Computed values

According to GGA-PBEsol, Sr₄SnS₅ (strontium tin sulfide) in I4/m (remark: doubtful) has a me* of 0.44 m_0. At the AM05 level, wurtzite aluminium arsenide (+2% strain applied along the [0001] axis) shows a me* of 0.29 m_0. As measured, unstrained AlAs (zincblende, F-43m) has an electron mass of 0.35 m_e (X minimum). According to HSE06+D3, C₂₀H₈Se₂ in P2₁/c (remark: doubtful) has a me* of 6.28 m_0. At the TASK level, neon in Fm3̄m shows a me* of 0.78 m_0. In the lab, Ne (solid, Fm-3m) shows an electron mass of 0.5 m_e (from Wannier series of methyl iodide impurity, impurity absorption spectra). According to rSCAN, PbZrO3 in P4mm (on the lattice of PbSnO3) has a me* of 0.31 m_0. At the vdW-DF-C09 level, NaTlO (sodium thallium oxide) in Pmmn (remark: doubtful) shows a me* of 0.36 m_0. At the HSE06+D3 level, Al₂S₄Te in C2/m (under +1.5% shear between [010] and [100]) shows a me* of 0.42 m_0. At the DFT-LDA level, Mg₂Pb₃S₄Se in Imm2 shows a me* of 0.98 m_0. At the MVS level, ZrSnPtS₆ (zirconium tin platinum sulfide) in P3m1 (ε_biax = -0.5% in the (0001) plane) shows a me* of 0.66 m_0. At the WC level, In₂TaNbO₈ (indium tantalum niobium oxide) in P2 shows a me* of 1.14 m_0. According to r2SCAN meta-GGA, C₄H₆ in C2/m (-2.25% biaxial strain parallel to (001), zero out-of-plane strain) (remark: doubtful) has a me* of 0.99 m_0. At the rVV10 level, C2H6Cd in P21/c (+2.25% shear strain between [010] and [100]) shows a me* of 0.89 m_0. According to vdW-DF2, monoclinic tetrabromomethane (under 4 GPa) has a me* of 1.78 m_0. At the DFT-LDA level, C₂N₂O₆S₂ in C2/c (remark: doubtful) shows a me* of 3.94 m_0. According to GGA-PBEsol, NaAgMnTe₂ (sodium silver manganese telluride) in Cm (under 1.5 GPa) has a me* of 2.07 m_0. At the HSE06 hybrid DFT level, MgCdSSe in R3m (on the lattice of MgZnSSe) shows a me* of 0.20 m_0.